Computed values

[HSE06] monoclinic HfO2 in P21/c, C on O's site next to Ta on Hf's site, charge +2, spin 1/2, on the O site with 3 Hf at a mean 2.08 Å, about C1 symmetry, nucleus: Hf with 7 O at 2.04 to 2.30 Å, 3.07 Å from the atom with the most spin: net spin on the atom (in its Voronoi cell) = 0.006 electrons, net d spin on the atom (in its PAW sphere) = 0.004 electrons